First-principles data

[DFT-r2SCAN] ZnHfO3 (space group P63mc): atomic volume = 11.7 A^3/atom